Simulation summary

Within r²SCAN, Zr substituting for Ta in TaWMoCo9 (space group No. 160) (1 in 4) is found to have a substitutional energy of 0.3 eV. Ti substituting for Sc (site 2 of 3) in Sc5Ir3 (space group No. 2) (1 in 20) was studied in GGA-PBEsol, where its substitutional energy equals 0.6 eV. Within GGA-PBEsol, Al substituting for Nb in anti-NiAs-type niobium(III) nitride (1 in 18) is found to have a substitutional energy of 1.9 eV. Within PET-MAD-S 1.6 (machine-learned potential), Sb substituting for Te in ScTlTe2 (space group R-3m) (1 in 14) is found to have a substitutional energy of 1.6 eV. Within HSE, Zn substituting for Al (next to 8 Al, 2 Nb, 1 Ta and 1 W) in TaNbWAl9 (space group Fmm2) (1 in 27) is found to have a substitutional energy of -0.2 eV. Fe substituting for Mo (next to 1 S, 2 Se and 3 Te) in Mo3S2SeTe3 (space group Cm) (1 in 15) was studied in rVV10, where its substitutional energy equals 1.8 eV. In substituting for Mg (next to 4 Mg and 4 Zr) in Mg2ZrRh (space group F-43m) (1 in 16) was studied in optB88-vdW (remark: doubtful: it includes the strain energy of another functional's geometry), where its substitutional energy equals -0.5 eV. Rh substituting for Pt (site 1 of 2) in TiPt3Te8 (space group P-3m1) (1 in 12) was studied in MS0 (remark: doubtful: it includes the strain energy of another functional's geometry), where its substitutional energy equals -0.4 eV. Cu substituting for Au (3-fold site) in Sr3Au4Al2 (space group No. 12) (1 in 12) was studied in OFR2 (remark: doubtful: it includes the strain energy of another functional's geometry), where its substitutional energy equals 1.3 eV. Fe substituting for Ge in Ni2Ge (space group P63/mmc) (1 in 12) was studied in GGA-PBEsol, where its substitutional energy equals 1.3 eV. Within DFT-LDA, H substituting for O (site 2 of 5) in silicon(IV) oxide (SiO2) (space group No. 36) (1 in 16) (remark: doubtful: it includes the strain energy of another functional's geometry) is found to have a substitutional energy of 7.1 eV. Sc substituting for Mo (6-fold site) in Mo3B2 (space group P4/mbm) (1 in 18) was studied in HSE, where its substitutional energy equals -0.8 eV.